| compound | space group | method | result | measured |
|---|---|---|---|---|
| Al$_8$C$_3$N$_4$ | #166 | r2SCAN | density 3.10 g/cm^3; E$_{hull}$ (compound itself excluded from the hull) 115 meV/atom; cohesive energy 5.57 eV/atom; density of states at the Fermi level 0.09 per eV per atom | density 3.05 g/cm³ |
| hexagonal La(OH)$_3$ | #176 | PBEsol | density 4.56 g/cm^3 | density 4453 kg/m³ (hexagonal) |
| Ca$_3$GeN | #62 | r2SCAN+rVV10 | density 3.13 g/cm^3; E$_{hull}$ (compound itself excluded from the hull) -7 meV/atom; cohesive energy 4.00 eV/atom; density of states at the Fermi level 0.16 per eV per atom | - |
| CoPS$_3$ | #12 | r2SCAN | density 3.11 g/cm^3; E$_{hull}$ (compound itself excluded from the hull) 35 meV/atom; cohesive energy 3.76 eV/atom | - |
| cubic ZnIn$_2$S$_4$ | - | r2SCAN | density 4.67 g/cm^3; E$_{hull}$ (compound itself excluded from the hull) 0 meV/atom; cohesive energy 3.41 eV/atom | density 4.74 g/cm³ (spinel, prepared at 40 kbar and 670 K, quenched) |
| LaYb | #221 | r2SCAN | density 7.09 g/cm^3; cohesive energy 2.99 eV/atom; density of states at the Fermi level 1.403 per eV per atom | - |
| ZrIrH$_6$ | #216 | r2SCAN | density 6.90 g/cm^3; cohesive energy 3.64 eV/atom; density of states at the Fermi level 0.368 per eV per atom | - |
| YCuTe$_2$ | #156 | r2SCAN+rVV10 | density 6.10 g/cm^3; E$_{hull}$ (compound itself excluded from the hull) 29 meV/atom; cohesive energy 4.42 eV/atom | - |
| InCl | #225 | optB86b-vdW | density 3.90 g/cm^3; E$_{hull}$ (compound itself excluded from the hull) 51 meV/atom | InCl (P213): density 4180 kg/m³ (298 K) |
| SrIr$_2$As$_2$ | #154 | r2SCAN | density 9.97 g/cm^3; E$_{hull}$ (compound itself excluded from the hull) -18 meV/atom; cohesive energy 5.08 eV/atom | - |
| NaAsTe$_2$ | #166 | r2SCAN+rVV10 | density 5.21 g/cm^3; E$_{hull}$ (compound itself excluded from the hull) 40 meV/atom; cohesive energy 2.71 eV/atom | - |
| YIr3Ga2 | P6/mmm | r2SCAN | density 13.08 g/cm^3; E$_{hull}$ (compound itself excluded from the hull) 17 meV/atom; cohesive energy 5.90 eV/atom; density of states at the Fermi level 0.48 per eV per atom | - |
| Cu$_2$Ge$_3$As$_4$ | #119 | r2SCAN | density 5.56 g/cm^3; E$_{hull}$ (compound itself excluded from the hull) 39 meV/atom; cohesive energy 3.45 eV/atom; density of states at the Fermi level 0.36 per eV per atom | - |
| RuOs$_2$Ir | #187 | r2SCAN | density 20.09 g/cm^3; E$_{hull}$ (compound itself excluded from the hull) 23 meV/atom; cohesive energy 7.37 eV/atom; density of states at the Fermi level 0.67 per eV per atom | - |
| CaMgSn$_2$ | #123 | PBEsol | density 5.08 g/cm^3; density of states at the Fermi level 0.41 per eV per atom | - |
| TiSe$_3$ | #59 | r2SCAN | density 5.16 g/cm^3; E$_{hull}$ (compound itself excluded from the hull) 26 meV/atom; cohesive energy 4.01 eV/atom | - |